Q: What does r²SCAN+rVV10 give for a substrate-free ultrathin HfO₂ film (polar orthorhombic Pmn21 parent phase, (101) orientation, 6 cation layers) (indexed on a 3.4 × 5.1 × 3.8 Å cell, 1×2 cell, with 1 × (O²⁻ added on the positive face and O²⁻ taken off on the negative face) per 52 Å² cell) (remark: not checked against measurements; it may have no barrier to the lower form; only metastable)?
A: The mean metal–ligand bond distance ⟨d⟩ in metal layer 1 numbered from the positive polar face is 2.061 angstrom, the mean metal–ligand bond distance ⟨d⟩ in metal layer 2 numbered from the positive polar face is 2.126 angstrom, the mean metal–ligand bond distance ⟨d⟩ in metal layer 3 numbered from the positive polar face is 2.128 angstrom, the mean metal–ligand bond distance ⟨d⟩ in metal layer 4 numbered from the positive polar face is 2.143 angstrom, the mean metal–ligand bond distance ⟨d⟩ in metal layer 5 numbered from the positive polar face is 2.128 angstrom and the mean metal–ligand bond distance ⟨d⟩ in metal layer 6 numbered from the positive polar face is 2.037 angstrom.

Task: estimate the r²SCAN+rVV10 result for a free-standing (111) film of 4 cation layers cut from polar orthorhombic (Pca21) Hf0.5Zr0.5O2 (polar axis c, Hf and Zr in alternate planes, bare) (remark: not checked against measurements).
Answer: mean metal–ligand bond distance ⟨d⟩ in metal layer 1 numbered from the positive polar face 2.110 angstrom, mean metal–ligand bond distance ⟨d⟩ in metal layer 2 numbered from the positive polar face 2.129 angstrom, mean metal–ligand bond distance ⟨d⟩ in metal layer 3 numbered from the positive polar face 2.134 angstrom and mean metal–ligand bond distance ⟨d⟩ in metal layer 4 numbered from the positive polar face 2.115 angstrom